K4CaCr3F12 in R-3 was studied in r2SCAN+rVV10, where its total magnetic moment per atom equals 0.60 μB/atom.